Calculated properties

SiWO₄ (Cmmm, orthorhombic) was studied in PET-MAD-S 1.6 (machine-learned potential), where its volume equals 9.3 Å³/atom.